DFT results

When Mn4ZnN3 (No. 194) is calculated with PBEsol, the bulk modulus B is 225 GPa.

We ran PET-OMAD-S (machine-learned potential) on Ta5Pd (No. 123) and found that its bulk modulus B is 191 GPa.

We ran PBEsol on NbPdGe (No. 62) and found that its bulk modulus B is 197 GPa.

When RbTeS2 (P1) is calculated with r2SCAN, the bulk modulus B is 16 GPa.

When Na2LiRh3S6 (No. 148) is calculated with HSE06, the bulk modulus B is 76 GPa.

When trirutile-type NiSb2O6 is calculated with PBEsol, the bulk modulus B is 190 GPa.

When Mg2TiCuZn2CdSi2 (No. 38) is calculated with PET-MAD-S 1.6 (machine-learned potential), the bulk modulus B is 88 GPa.

When La3Bi2Te (No. 164) is calculated with PBEsol, the bulk modulus B is 56 GPa.